With GGA-PBEsol, we obtain for a neutral Mn vacancy in cubic rubidium manganese trichloride (calculated in a cell of 40 atoms) a net spin moment of the cell of 3 μB and a largest spin moment on one atom of 4.309 μB. With r²SCAN, we obtain for a Nb substitutional on Sn in NaCl-type tin selenide (6.25% Nb-doped) a net spin moment of the cell of 3 μB and a largest spin moment on one atom of 2.134 μB. With r²SCAN, we obtain for In substituting for Ge in Bi4Ge3O12 (I-43d) (1 in 6) a net spin moment of the cell of 1 μB and a largest spin moment on one atom of 0.066 μB. Calculations on the neutral Cd self-interstitial in Cd₃SSe₂ (P6₃mc) (calculated in a cell of 48 atoms) with r²SCAN (remark: doubtful) yield a net spin moment of the cell of 0.222 μB and a largest spin moment on one atom of 0.067 μB. Calculations on a neutral Zn-on-Cr antisite in ZnCr2Te4 (Fd-3m) (28-atom cell) with HISS yield a net spin moment of the cell of 20.18 μB and a largest spin moment on one atom of 3.468 μB. Calculations on an As substitutional on S (next to 3 Ca and 3 Sb) in Ca₃Sb₂S₄Te₂ (R3̄m) (substituted fraction x = 1/16) with BEEF-vdW (remark: doubtful: the moment doesn't fit the electron count, so bands are partly filled on this k-mesh) yield a net spin moment of the cell of 0.864 μB and a largest spin moment on one atom of 0.133 μB. Calculations on a Rh substitutional on Al in sodalite-type tetracalcium trialuminate (substituted fraction x = 1/12) with WC yield a net spin moment of the cell of 2 μB and a largest spin moment on one atom of 1.283 μB. Calculations on a Ge substitutional on Tl in CoTlF₆ (R3̄) (substituted fraction x = 1/4) with HISS yield a net spin moment of the cell of 15 μB and a largest spin moment on one atom of 3.343 μB. Calculations on a Ta substitutional on Cu in orthorhombic copper zinc silicon sulfide (12.5% Ta-doped) with r²SCAN yield a net spin moment of the cell of 1.926 μB and a largest spin moment on one atom of 0.784 μB. With r2SCAN+rVV10, we obtain for a neutral In-on-Ni antisite in InNiZrLi (F4̄3m) (calculated in a cell of 32 atoms) (remark: doubtful: the moment doesn't fit the electron count, so bands are partly filled on this k-mesh) a net spin moment of the cell of 1.687 μB and a largest spin moment on one atom of 0.162 μB. With r²SCAN, we obtain for Na substituting for Ni in BaNiO3 (P63mc) (1 in 6) a net spin moment of the cell of 3 μB and a largest spin moment on one atom of 0.301 μB. Calculations on the neutral Tl self-interstitial in SnTlAgF₆ (P312) (calculated in a cell of 27 atoms) with DFT-LDA yield a net spin moment of the cell of 1 μB and a largest spin moment on one atom of 0.147 μB. Calculations on a Zr substitutional on vanadium in CrV₂B₆ (P6/mmm) (substituted fraction x = 1/12) with GGA-PBEsol (remark: doubtful) yield a net spin moment of the cell of 5.694 μB. With GGA-PBEsol, we obtain for P substituting for Se in NaYSSe (R3m) (1 in 7) (remark: doubtful: the moment doesn't fit the electron count, so bands are partly filled on this k-mesh) a net spin moment of the cell of 0.600 μB and a largest spin moment on one atom of 0.246 μB. With r2SCAN+rVV10, we obtain for a S substitutional on I in CrLiCs₂I₆ (P3̄m1) (substituted fraction x = 1/18) a net spin moment of the cell of 8 μB and a largest spin moment on one atom of 3.190 μB. With r²SCAN, we obtain for a neutral F vacancy in VMnMgP₂O₈F₂ (P1̄) (calculated in a cell of 30 atoms) a net spin moment of the cell of 13 μB and a largest spin moment on one atom of 4.182 μB. Calculations on a neutral Te vacancy in UOTe (uranium oxytelluride) (P4/nmm) (calculated in a cell of 24 atoms) with GGA-PBEsol yield a net spin moment of the cell of 17.98 μB and a largest spin moment on one atom of 1.802 μB. Calculations on a Pb substitutional on In (site 2 of 2) in InTlBr₃ (R3) (substituted fraction x = 1/6) with TASK (remark: doubtful: the moment doesn't fit the electron count, so bands are partly filled on this k-mesh) yield a net spin moment of the cell of 0.778 μB and a largest spin moment on one atom of 0.234 μB. Calculations on a Sn substitutional on Bi in BiYO₃ (C2/c) (substituted fraction x = 1/8) with SOGGA yield a net spin moment of the cell of 0.999 μB and a largest spin moment on one atom of 0.290 μB. With HSE06+D3(BJ), we obtain for a Ge substitutional on Al (site 2 of 4) in Al₂TeSe (P3m1) (substituted fraction x = 1/16) (remark: doubtful) a net spin moment of the cell of 0.500 μB and a largest spin moment on one atom of 0.106 μB. With TASK, we obtain for Ge substituting for Al (site 4 of 6) in Al6P3AsSb2 (P3m1) (1 in 18) (remark: doubtful: the moment doesn't fit the electron count, so bands are partly filled on this k-mesh) a net spin moment of the cell of 0.594 μB and a largest spin moment on one atom of 0.080 μB. Calculations on P substituting for O (site 2 of 2) in Sr5CaO6 (C2/m) (1 in 24) with r2SCAN+D3(BJ) yield a net spin moment of the cell of 1 μB and a largest spin moment on one atom of 0.571 μB. Calculations on Zn substituting for Ag in AgBC4N4 (P-43m) (14.3% Zn) with GGA-PBEsol yield a net spin moment of the cell of 1 μB and a largest spin moment on one atom of 0.040 μB. Calculations on a Bi substitutional on Cu in H₂CuSe₂O₆ (P2₁/c) (substituted fraction x = 1/4) with vdW-DF-cx (remark: not the ground state) yield a net spin moment of the cell of 2 μB and a largest spin moment on one atom of 0.450 μB. Calculations on a Na substitutional on Ca in MnCaF₆ (Fm3̄m) (substituted fraction x = 1/4) with r²SCAN yield a net spin moment of the cell of 11 μB and a largest spin moment on one atom of 2.754 μB. Calculations on La substituting for Hf in Hf2TiGeO8 (P2/m) (1 in 4) with r2SCAN+D3(BJ) yield a net spin moment of the cell of 1 μB and a largest spin moment on one atom of 0.846 μB. Calculations on Mg substituting for Sn in cubic BaSnO3 (Pm-3m) (1 in 8) with GGA-PBEsol (remark: doubtful: the moment doesn't fit the electron count, so bands are partly filled on this k-mesh) yield a net spin moment of the cell of 0.954 μB and a largest spin moment on one atom of 0.083 μB. With GGA-PBEsol, we obtain for a neutral Na vacancy in K2NaBP2 (C2/m) (36-atom cell) (remark: doubtful) a net spin moment of the cell of 0.257 μB and a largest spin moment on one atom of 0.021 μB. Calculations on a vanadium substitutional on Nb (site 1 of 2) in MoWNb₂Se₈ (P3m1) (substituted fraction x = 1/8) with rVV10 (remark: doubtful: two programs disagree under rVV10) yield a net spin moment of the cell of 4.154 μB. Calculations on a neutral Co vacancy (site 1 of 2) in GaCo₃Sc₄ (P4/mmm) (calculated in a cell of 32 atoms) with r²SCAN (remark: doubtful) yield a net spin moment of the cell of 5.38 μB. With r2SCAN+rVV10, we obtain for Pb substituting for Ti in ilmenite NiTiO3 (R-3) (1 in 8) (remark: not the ground state) a net spin moment of the cell of 16 μB and a largest spin moment on one atom of 1.655 μB. With AM05, we obtain for Au substituting for Ru (site 1 of 2) in PtRu2NiGe4 (Pm) (12.5% Au) (remark: doubtful: the moment doesn't fit the electron count, so bands are partly filled on this k-mesh) a net spin moment of the cell of 0.728 μB and a largest spin moment on one atom of 0.185 μB.